Computed values

Ti<sub>2</sub>O<sub>3</sub>, thin (11-20)-oriented layer, slab thickness of about 8 Å
functional: v2-sregTM
work function: 3.83 eV

V<sub>3</sub>N<sub>2</sub> (0001) (R-3c), film 7.1 angstroms in thickness
functional: LDA
work function: 5.43 eV

Sc<sub>2</sub>Au<sub>4</sub>ZnGa (11-20) (R-3m), film 9.2 angstroms in thickness
functional: HISS
work function: 4.29 eV

Ta<sub>3</sub>TiC<sub>4</sub>, thin (11-20)-oriented layer, around 8 Å thick, {110} surface in the parent cubic setting, substitutional V on the outermost Ta sites
functional: HSE06
work function: 4.26 eV

Mg<sub>4</sub>Sc<sub>5</sub>Al (110) (P4/mmm), film 9.9 angstroms in thickness
functional: PBEsol
work function: 3.87 eV

ScHfTi2Sb2 (I4mm), (100) surface, 5.9 Å film
functional: r²SCAN
work function: 3.83 eV

BaGa (100) (I4/mmm), film 11.0 angstroms in thickness
functional: LDA
work function: 2.61 eV

Ta<sub>3</sub>CSe<sub>3</sub> (R-3), nanosheet, 1-layer-thick film
functional: r²SCAN
work function: 4.80 eV

YScMn<sub>2</sub>CSi<sub>2</sub> (010) (Cm), film 7.4 angstroms in thickness
functional: optB88-vdW
work function: 3.75 eV

Sc<sub>5</sub>Co<sub>2</sub>In<sub>4</sub> (100) (Pbam), film 3.7 angstroms in thickness
functional: HSE06
work function: 3.28 eV

Sr<sub>2</sub>Ca<sub>4</sub>La (11-20) (P3m1), film 3.9 angstroms in thickness
functional: WC
remark: doubtful
work function: 1.37 eV

Ni<sub>2</sub>Cu (100) (C2/c), film 9.5 angstroms in thickness
functional: PBEsol
work function: 4.70 eV

FeNiB<sub>2</sub> (010) (P2<sub>1</sub>/m), film 9.0 angstroms in thickness
functional: r²SCAN
remark: doubtful
work function: 5.16 eV

UCuBi2 (P4/nmm), (100) surface, 6.8 Å film
functional: HSE06
remark: not the ground state
work function: 3.99 eV

KLiRhF6 (P312), (11-20) surface, 7.8 Å film
functional: GAM
work function: 7.00 eV

Sr<sub>2</sub>PtSn<sub>6</sub> (0001) (P-3m1), film 12.0 angstroms in thickness
functional: r²SCAN
work function: 4.32 eV